DFT results

[PBEsol] LiNbO3-type SnZnO₃ (space group R3c, no. 161), ε_biax = +3% in the (112̄0) plane, all other strains zero (remark: doubtful): mean electronic relative permittivity = 5.358, long-wavelength refractive index (mean over directions) = 2.315
[PBEsol] YInSe2 (space group R-3m) (remark: doubtful): mean electronic relative permittivity = 10.11, long-wavelength refractive index (mean over directions) = 3.180
[PBEsol] Zn₃MgCd₂Te₆ (space group P1, no. 1) (remark: doubtful): mean electronic relative permittivity = 8.357, long-wavelength refractive index (mean over directions) = 2.891
[LDA] BaBiO2I (space group I4mm): mean electronic relative permittivity = 5.741, long-wavelength refractive index (mean over directions) = 2.396, birefringence (extraordinary less ordinary index) = -0.279
[r2SCAN+D3(BJ)] HfSr₂S₄ (space group Pbam, no. 55): mean electronic relative permittivity = 5.388, long-wavelength refractive index (mean over directions) = 2.321
[PBEsol] AuRbH₂I₄ (space group I222, no. 23), at the lattice parameters of RbAgH₂I₄: mean electronic relative permittivity = 4.678, long-wavelength refractive index (mean over directions) = 2.163
[r²SCAN] NaLaSrSSe₂ (space group Cmcm, no. 63): mean electronic relative permittivity = 5.355, long-wavelength refractive index (mean over directions) = 2.314
[PBEsol] Zn₃CaO₄ (space group P4̄m2, no. 115) (remark: doubtful): mean electronic relative permittivity = 4.562, long-wavelength refractive index (mean over directions) = 2.136
[PBEsol] CsMgAuSeS (space group C2/m): mean electronic relative permittivity = 5.184, long-wavelength refractive index (mean over directions) = 2.277
[PBEsol] Mg₂NaRbP₂ (space group P4mm, no. 99) (remark: doubtful): mean electronic relative permittivity = 6.729, long-wavelength refractive index (mean over directions) = 2.594
[r²SCAN] Au₂Fr₂SeS (space group Amm2, no. 38): mean electronic relative permittivity = 4.228, long-wavelength refractive index (mean over directions) = 2.056
[PBEsol] LaAlF6 (space group Fm-3m): mean electronic relative permittivity = 1.988, long-wavelength refractive index (mean over directions) = 1.410, birefringence (extraordinary less ordinary index) = 0.000
[PBEsol] CsBrF₂ (space group P6₃/mmc, no. 194): mean electronic relative permittivity = 2.200, long-wavelength refractive index (mean over directions) = 1.483, birefringence (extraordinary less ordinary index) = 0.178
[PBEsol] InScY₂N₄ (space group Cmmm, no. 65), ε_biax = +2.4% in the (001) plane, all other strains zero (remark: doubtful): mean electronic relative permittivity = 10.39, long-wavelength refractive index (mean over directions) = 3.223
[r2SCAN+D4] CaO (space group F-43m): mean electronic relative permittivity = 3.089, long-wavelength refractive index (mean over directions) = 1.758, birefringence (extraordinary less ordinary index) = 0.000 [lab value: CaO (Fm-3m): electronic permittivity = 3.28 (square of refractive index, labelled sodium D line); CaO (lime, Fm-3m): refractive index = 1.84 (average index)]
[PBEsol] Li2CdSnTe4 (space group I-4) (remark: doubtful): mean electronic relative permittivity = 7.739, long-wavelength refractive index (mean over directions) = 2.782